DFT results

Crystal; Symmetry; Theory; Rigidity modulus [GPa]; Young's modulus (Y) [GPa]
FeGeTe; #12; r²SCAN; 7; 20